Simulation summary

| compound | space group | system | functional | remark | surface energy [J/m2] |
|---|---|---|---|---|---|
| tetragonal Cs₅AgBr₄(110) surface | I4/mmm, #139 | d_slab = 7.2 Å | GGA-PBEsol | - | 0.1 |
| L12 PtNi₃(111) surface | Pm-3m, #221 | d_slab = 4.2 Å | MEAM (force field) | - | 1.6 |
| triclinic Ni₈SnAs₂(001) surface | P-1, #2 | d_slab = 18.0 Å | r2SCAN meta-GGA | - | 1.6 |
| tetragonal La₂FeAlO₆(100) surface | I4/m, #87 | d_slab = 5.4 Å | r2SCAN meta-GGA | not the ground state | 1.1 |
| rhombohedral LaRhCuZn(11-20) surface | R3m, #160 | d_slab = 8.5 Å | r²SCAN+SOC | doubtful: it includes the strain energy of another functional's geometry | 1.2 |
| Cu8P | I4/mmm | (100) surface, 7.6 Å film | PET-MAD-S 1.6 (machine-learned potential) | - | 1.6 |
| orthorhombic Ti₂NbMo₃(010) surface | Amm2, #38 | d_slab = 6.5 Å | HISS | doubtful: it includes the strain energy of another functional's geometry | 2.9 |
| rhombohedral La₂PtSe(10-10) surface | R-3m, #166 | d_slab = 12.0 Å | r2SCAN meta-GGA | - | 1.1 |
| orthorhombic HfTi₄N₅(010) surface | Immm, #71 | d_slab = 6.4 Å | GGA-PBEsol | - | 1.5 |
| hexagonal MgGa(11-20) surface | P-6m2, #187 | d_slab = 6.3 Å | GGA-PBEsol | - | 0.7 |
| orthorhombic Sr₂Pb(001) surface | Pnma, #62 | d_slab = 15.1 Å | r2SCAN meta-GGA | - | 0.5 |
| NiSnO3 | R-3 | (10-11) surface, 8.6 Å film | WC | - | 1.5 |
| rhombohedral Co₂NiCu₂(10-11) surface | R-3m, #166 | d_slab = 8.5 Å | PET-OMat-S (machine-learned potential) | - | 2.1 |
| tetragonal Ti₂Co(101) surface | I4/mmm, #139 | d_slab = 11.3 Å | DFT-LDA | doubtful: it includes the strain energy of another functional's geometry | 2.5 |
| Ag4CuAl3 | P2/m | (110) surface, 9.8 Å film | EAM (force field) | - | 1.1 |
| orthorhombic GaAlAsSb(100) surface | Pmm2, #25 | d_slab = 10.5 Å | r2SCAN meta-GGA | - | 0.7 |
| PbSn4Se5 | C2/m | (100) surface, 6.1 Å film | LAK | doubtful: it includes the strain energy of another functional's geometry | 0.2 |
| monoclinic Ag₂Al₂SSe₃(100) surface | C2, #5 | d_slab = 16.3 Å | SCAN | doubtful: it includes the strain energy of another functional's geometry | 0.8 |
| trigonal MgYNi₂Ga₂(10-10) surface | P-3m1, #164 | d_slab = 10.8 Å | SevenNet-l3i5 (machine-learned potential) | - | 1.3 |
| orthorhombic Gd₂B₃C₂(010) surface | Cmmm, #65 | d_slab = 13.6 Å | SevenNet-l3i5 (machine-learned potential) | - | 2.6 |
| tetragonal Ru₅GeSi₄(110) surface | P4/mmm, #123 | d_slab = 4.1 Å | GGA-PBEsol | - | 2.0 |
| Ag2InBS4 | I-4 | (100) surface, 13.9 Å film | SevenNet-l3i5 (machine-learned potential) | - | 0.5 |
| monoclinic InAl₃AsSb₃(010) surface | Cm, #8 | d_slab = 4.3 Å | HSE06 hybrid DFT | - | 0.5 |
| orthorhombic MgGaNO(100) surface | Pca2₁, #29 | d_slab = 11.2 Å | r²SCAN+SOC | doubtful: it includes the strain energy of another functional's geometry | 1.7 |